Simulation summary

* Hf (P6₃/mmc, No. 194), (0001) I1 intrinsic stacking fault, 3% compressive strain normal to the plane, including the work done against the constant normal stress: PBEsol on r2SCAN geometries (remark: not checked against measurements) planar fault energy 218 mJ/m²
* Ni3Ga (Pm-3m), antiphase boundary on (111), with a shift of 1/2[1-10], after sliding sideways from the ideal structure: r2SCAN (remark: this method missed its lab check) planar fault energy 97.5 mJ/m²
* AlN (P63mc), inclusion of four cubically stacked layers on (0001), both faces together: HSE06 on r2SCAN geometries (remark: not checked against measurements) planar fault energy 464 mJ/m²
* ZnO (P63mc), inversion domain boundary of the type IDB* on (10-10), under 3% tensile strain along the plane's normal, counting the work against that constant stress: PBEsol on r2SCAN geometries (remark: not checked against measurements) planar fault energy 124 mJ/m²
* InSb (F4̄3m, No. 216), intrinsic SF on (111), ε∥ = −2% (biaxial, in-plane, tension positive): LDA on r2SCAN geometries (remark: not checked against measurements) planar fault energy 30.1 mJ/m²
* ZnSe (F-43m), antiphase boundary on (110), after sliding sideways from the ideal structure, under 3% tensile strain along the plane's normal, counting the work against that constant stress: r2SCAN (remark: not checked against measurements) planar fault energy 1887 mJ/m²
* Ru (P6₃/mmc, No. 194), (101̄2) coherent twin boundary: LDA on r2SCAN geometries (remark: not checked against measurements) planar fault energy 1066 mJ/m²
* SiC (P63mc), single Shockley stacking fault (4,2) on (0001), 6H polytype, Zhdanov numbers counted towards the Si face: LDA on r2SCAN geometries planar fault energy 3.0 mJ/m²
* the intrinsic stacking fault on (111) in a random fcc Al0.833Zn0.167 alloy, without segregation: r2SCAN (remark: this method missed its lab check) planar fault energy 186 mJ/m²
* Ag (Fm3̄m, No. 225), (111) coherent twin boundary, 3% compressive strain normal to the plane, including the work done against the constant normal stress: PBEsol on r2SCAN geometries (remark: not checked against measurements) planar fault energy 16.9 mJ/m²
* GaN (P63mc), inversion domain boundary of the type IDB* on (10-10), under 3% tensile strain along the plane's normal, counting the work against that constant stress: r2SCAN (remark: not checked against measurements) planar fault energy 273 mJ/m²
* BAs (F-43m), intrinsic stacking fault on (111): HSE06 on r2SCAN geometries planar fault energy 54.0 mJ/m²
* intrinsic (111) fault in a sphalerite-structure Ga₀.₅Al₀.₅P random alloy, no solute enrichment or depletion: r2SCAN (remark: this method missed its lab check) planar fault energy 34.1 mJ/m²
* InN (P6₃mc, No. 186), (0001) I1 intrinsic stacking fault, stretched by 3% perpendicular to the plane, with the work term for that constant stress included: r2SCAN (remark: not checked against measurements) planar fault energy 30.7 mJ/m²
* AlRu (Pm3̄m, No. 221), (110) APB, strain ε⊥ = −3% (compressive), shift vector 1/2[11̄1], after in-plane sliding from the ideal registry, incl. work against constant stress σ⊥: r2SCAN (remark: this method missed its lab check) planar fault energy 821 mJ/m²
* ZnTe (F4̄3m, No. 216), intrinsic SF on (111), stretched by 3% perpendicular to the plane, with the work term for that constant stress included: HSE06 on r2SCAN geometries (remark: not checked against measurements) planar fault energy 12.4 mJ/m²